ZnSc2O4 (Fd-3m), (311) surface
functional: r2SCAN
surface energy σ: 1.5 J/m²

Na12Sr2Ca(CN2)9(12-31) slab (#164)
functional: r2SCAN
remark: perhaps lowered by a distortion
surface energy σ: 0.8 J/m²

In3Br4(100) slab (#221)
functional: r2SCAN+rVV10
surface energy σ: 0.1 J/m²

ThNi2Si2(001) slab (#139), NM calculation
functional: r2SCAN
surface energy σ: 1.9 J/m²

LaY3C2S2(01-12) slab (#166)
functional: r2SCAN
surface energy σ: 0.7 J/m²

HfAl2Si (I4/mmm), (001) surface
functional: r2SCAN
surface energy σ: 1.4 J/m²

ordered GeSe0.5S0.5(110) slab (#26)
functional: r2SCAN
surface energy σ: 0.3 J/m²

MgAl3(11-20) slab (#156)
functional: r2SCAN
surface energy σ: 0.8 J/m²